First-principles data

* Fe5Pt2 (space group C2/m): DFT (r2SCAN) magnetic moment per atom 2.2 Bohr magnetons per atom
* In2SnO5 (space group P-1): r²SCAN+rVV10 E_form -1.9 eV atom⁻¹